DFT results

| compound | symmetry | theory | calculated bandgap [eV] |
|---|---|---|---|
| Zn$_{5}$In$_{2}$Sn$_{5}$N$_{12}$ | Cm | HSE06 | 0.60 |